We ran r2SCAN on HfNbMo2 in #6 (fixed TiNbMo2 cell) and found that its density of states N(E) averaged over approximately E_F ± 0.2 eV is 0.881 states/eV per atom, its Fermi velocity averaged over the Fermi surface is 4.893 10⁵ m/s, its direction-averaged Drude plasma frequency is 7.173 eV and its direction-averaged ρλ is 6.291 10⁻¹⁶ Ω m².

We ran HSE12s+SOC on CuP in #63 (fixed RuP cell) and found that its density of states N(E) averaged over approximately E_F ± 0.2 eV is 0.322 states/eV per atom.

We ran PBEsol on MoRhCu4 in #216 and found that its density of states N(E) averaged over approximately E_F ± 0.2 eV is 0.800 states/eV per atom, its shear modulus (VRH average) is 91.33 GPa, its Young's modulus E in the Hill approximation is 240.8 GPa, its c11 is 354.2 GPa, its c12 is 154.0 GPa and its c44 is 85.89 GPa.

We ran vdW-DF3-opt1 on L10 VPt and found that its density of states N(E) averaged over approximately E_F ± 0.2 eV is 0.705 states/eV per atom, its Fermi velocity averaged over the Fermi surface is 4.538 10⁵ m/s, its direction-averaged Drude plasma frequency is 5.690 eV, its basal-plane Drude plasma energy ħω_p is 5.810 eV, its ω_p ∥ c is 5.442 eV and its direction-averaged ρλ is 8.324 10⁻¹⁶ Ω m².